DFT results

| Compound | Symmetry | System | Method | Remark | Result |
|---|---|---|---|---|---|
| MoIrCo$_5$Al | Amm2 | under biaxial strain of -1.5% in the (100) plane | GGA-PBEsol | - | energy relative to the unstrained cell 9.293 meV/atom; mean in-plane stress, positive in tension -8.568 GPa |
| Cu | - | uniaxially strained by +3% along [001], zero transverse strain | GFN1-xTB (tight binding) | - | energy relative to the unstrained cell 3.592 meV/atom; uniaxial stress, positive in tension 2.498 GPa |
| In7Te | Fm-3m | -1.6% uniaxial strain along [111] | PET-OMat-S (machine-learned potential) | - | energy relative to the unstrained cell 0.621 meV/atom; uniaxial stress, positive in tension -0.422 GPa |
| Ruddlesden-Popper Ba$_2$ZrO$_4$ | I4/mmm | uniaxially strained by +3% along [001], zero transverse strain | LDA | - | energy relative to the unstrained cell 8.702 meV/atom; uniaxial stress, positive in tension 5.619 GPa |
| Ta4AlW5 | P4/mmm | +1.2% biaxial strain in the (100) plane | MACE-MPA-0 (machine-learned potential) | - | energy relative to the unstrained cell 5.949 meV/atom; mean in-plane stress, positive in tension 4.678 GPa |
| BaTiSe$_3$ | P6$_3$/mmc | -1% [0001] uniaxial strain | r²SCAN | - | energy relative to the unstrained cell 0.883 meV/atom; uniaxial stress, positive in tension -0.905 GPa |
| HgIn4Sb4Se | R3m | +0.8% uniaxial strain along [11-20] | GGA-PBEsol | - | energy relative to the unstrained cell 0.276 meV/atom; uniaxial stress, positive in tension 0.364 GPa |
| W$_3$Mo$_2$ | Fmmm | +0.75% [001] uniaxial strain | GGA-PBEsol | doubtful | energy relative to the unstrained cell 0.995 meV/atom |
| alpha-Mg$_2$V$_2$O$_7$ | P2$_1$/c | -1% [010] uniaxial strain | N12 | - | energy relative to the unstrained cell 0.586 meV/atom; uniaxial stress, positive in tension -1.385 GPa |
| zircon-type ScVO$_4$ | I4$_1$/amd | under biaxial strain of -1.5% in the (110) plane | MACE-MPA-0 (machine-learned potential) | - | energy relative to the unstrained cell 3.741 meV/atom; mean in-plane stress, positive in tension -3.308 GPa |
| FeGa$_3$ | P4$_2$/mnm | uniaxially strained by +1.5% along [100], zero transverse strain | MACE-MPA-0+D3(BJ) (machine-learned potential) | - | energy relative to the unstrained cell 1.934 meV/atom; uniaxial stress, positive in tension 2.675 GPa |
| Cs1 I3 In1 | R-3 | ε<sub>biax</sub> = +1.5% in the (0001) plane | GGA-PBEsol | - | energy relative to the unstrained cell 1.442 meV/atom; mean in-plane stress, positive in tension 0.378 GPa |
| VRh | Cmmm | -0.75% uniaxial strain along [010] | MACE-MPA-0 (machine-learned potential) | - | energy relative to the unstrained cell 0.508 meV/atom; uniaxial stress, positive in tension -1.602 GPa |
| Ag2GeSSe2 | Cmc21 | +2.4% biaxial strain in the (001) plane | GGA-PBEsol | - | energy relative to the unstrained cell 6.842 meV/atom; mean in-plane stress, positive in tension 1.927 GPa |
| TiNb$_2$AlC$_2$ | P6$_3$/mmc | under +3.38% shear between [1$\bar{1}$00] and [0001] | PET-OMAD-S (machine-learned potential) | - | energy relative to the unstrained cell 6.268 meV/atom; shear stress 4.564 GPa |
| ZrSnSSe$_3$ | - | freestanding sheet, uniaxial strain of +2% in the sheet plane, transverse to the shortest primitive vector, no Poisson relaxation | r²SCAN | - | energy relative to the unstrained cell 0.685 meV/atom; uniaxial stress, positive in tension 0.388 N/m |
| Tl$_2$AsBi | I$\bar{4}$2d | (110) biaxial strain, ε$_∥$ = +2.4%, ε$_⊥$ = 0 | PET-OMat-S (machine-learned potential) | - | energy relative to the unstrained cell 9.452 meV/atom; mean in-plane stress, positive in tension 1.625 GPa |
| Al1 O3 Ti1 | R-3 | ε<sub>biax</sub> = +1% in the (0001) plane | MACE-MPA-0 (machine-learned potential) | - | energy relative to the unstrained cell 2.313 meV/atom; mean in-plane stress, positive in tension 3.756 GPa |
| antiperovskite Ca$_3$SnO | Pm$\bar{3}$m | +0.75% [111] uniaxial strain | LDA | - | energy relative to the unstrained cell 0.437 meV/atom; uniaxial stress, positive in tension 1.006 GPa |
| B20 CoGe | - | under biaxial strain of -2.4% in the (001) plane | GGA-PBEsol | - | energy relative to the unstrained cell 14.16 meV/atom; mean in-plane stress, positive in tension -7.990 GPa |
| MgPb$_3$Sn$_2$S$_6$ | P3m1 | under biaxial strain of -0.5% in the (0001) plane | GGA-PBEsol | - | energy relative to the unstrained cell 0.351 meV/atom; mean in-plane stress, positive in tension -0.445 GPa |
| LaYbH$_2$O$_4$ | Pm | under biaxial strain of -0.8% in the (100) plane | PET-OMat-S (machine-learned potential) | - | energy relative to the unstrained cell 0.731 meV/atom; mean in-plane stress, positive in tension -1.219 GPa |
| La3BiSe2 | P-3m1 | +0.5% biaxial strain in the (0001) plane | PET-OMAD-S (machine-learned potential) | - | energy relative to the unstrained cell 0.294 meV/atom; mean in-plane stress, positive in tension 0.272 GPa |
| 4H-Ge | - | under +1.5% shear between [11$\bar{2}$0] and [1$\bar{1}$00] | GFN1-xTB (tight binding) | - | energy relative to the unstrained cell 0.568 meV/atom; shear stress 0.487 GPa |
| LaLuO$_3$ | P3m1 | uniaxially strained by +1.5% along [11$\bar{2}$0], zero transverse strain | PET-OMAD-S (machine-learned potential) | doubtful: it relaxed to a cell whose proportions differ from the given one's by over 8% | energy relative to the unstrained cell 2.966 meV/atom; uniaxial stress, positive in tension 4.779 GPa |
| Zr$_4$N$_5$ | I4/m | under biaxial strain of -0.8% in the (001) plane | PET-OMAD-S (machine-learned potential) | - | energy relative to the unstrained cell 1.740 meV/atom; mean in-plane stress, positive in tension -2.753 GPa |
| Mn$_2$Fe$_9$Co | P$\bar{6}$m2 | -3% [0001] uniaxial strain | MEAM (force field) | - | energy relative to the unstrained cell 6.788 meV/atom; uniaxial stress, positive in tension -6.118 GPa |
| MnAu$_8$Cu$_2$ | C2/m | under biaxial strain of -1.5% in the (100) plane | PET-OMat-S (machine-learned potential) | - | energy relative to the unstrained cell 2.181 meV/atom; mean in-plane stress, positive in tension -1.396 GPa |
| Cr1 Pd6 Rh1 | P4/mmm | ε<sub>biax</sub> = -2% in the (110) plane | MACE-MPA-0 (machine-learned potential) | - | energy relative to the unstrained cell 7.055 meV/atom; mean in-plane stress, positive in tension -3.950 GPa |
| RaSb$_2$O$_6$ | P$\bar{3}$1m | (0001) biaxial strain, ε$_∥$ = +3%, ε$_⊥$ = 0 | PET-MAD-S 1.6 (machine-learned potential) | - | energy relative to the unstrained cell 24.59 meV/atom; mean in-plane stress, positive in tension 7.585 GPa |
| WMn2B4 | Immm | +3% biaxial strain in the (010) plane | r²SCAN | doubtful | energy relative to the unstrained cell 27.54 meV/atom; mean in-plane stress, positive in tension 15.82 GPa |
| Cs$_2$Rb$_2$KCuSb$_2$ | R$\bar{3}$m | under biaxial strain of -1% in the (10$\bar{1}$0) plane | MACE-MPA-0 (machine-learned potential) | - | energy relative to the unstrained cell 0.658 meV/atom; mean in-plane stress, positive in tension -0.251 GPa |